Calculated properties

At the r2SCAN+rVV10 level, SiCl₂F₃I (Cmce) shows a directional harmonic mean hole mass ⟨1/mh*⟩⁻¹ of 1.340 m_e.

According to PBEsol, 3R-AgInO₂ ((112̄0) biaxial strain, ε = -3%) (remark: doubtful) has a directional harmonic mean hole mass ⟨1/mh*⟩⁻¹ of 0.772 m_e.